Simulation summary

Crystal  Case  Method  Remark  Result
H-passivated Si(110) with a single H bonded to every outermost Si atom  MoCl5 adsorbed, 1.25 nm² cell, gas at 10 Pa  transition-state theory on r2SCAN+rVV10  not checked against measurements  log10 of the equilibrium site occupancy (fraction of sites) by the intact molecule at 250 °C, neglecting reactions -8.8
amorphous Al2O3 with 7.2 OH per nm²  reaction [C6H5N]H* + MoO2(acac)2 → [C6H5N]MoO2(acac)* + Hacac (MoO2(acac)2 = bis(acetylacetonato)dioxomolybdenum) at a full inhibitor layer of aniline (bound by aniline + OH* → C6H6N* + H2O; 4.5 per nm²), 1.11 nm² cell, gas at 10 Pa  transition-state theory on optB88-vdW//r2SCAN+rVV10  not checked against measurements; crowded by its periodic images; from a constrained structure, not a true saddle; one patch of a glass that a learned potential made; the final products' energy is unknown; the slab has a lower form; with estimated vibrations  log10 of the net rate per site in s⁻¹ at 150 °C, ignoring competing reactions -48.9; log10 of the net rate per site in s⁻¹ at 250 °C, ignoring competing reactions -40.4; log10 of the net rate per site in s⁻¹ at 350 °C, ignoring competing reactions -34.7
bare copper(111)  reaction C2H2N3* + H2 → triazole + H* at a full inhibitor layer of 1,2,4-triazole (bound by triazole → C2H2N3* + ½ H2; 5.4 per nm²), 1.48 nm² cell  r2SCAN+rVV10  this method missed its lab check on layers' densities and losses  energy change of reaction from isolated reactants to adsorbed products -0.14 eV; overall energy change of reaction from isolated reactants to isolated products 0.52 eV; energy of desorption of the volatile product 0.65 eV
amorphous SiO2 with 4.1 OH per nm²  reaction [C2F3O2]* + HfCp(NMe2)3 → NMe2* + [C2F3O2]Hf(C5H5)(NMe2)2 (HfCp(NMe2)3 = (cyclopentadienyl)tris(dimethylamido)hafnium) at a full inhibitor layer of CF3COOH (bound by CF3COOH + OH* → C2O2F3* + H2O; 3.4 per nm²), less one molecule per cell,, 1.45 nm² cell, gas at 10 Pa  transition-state theory on ωB97M-V//r2SCAN+rVV10  not checked against measurements; one patch of a glass that a learned potential made; the slab has a lower form; with estimated vibrations  log10 of the surface reaction rate constant relative to the adsorbed state, k in s⁻¹, T = 250 °C -2.0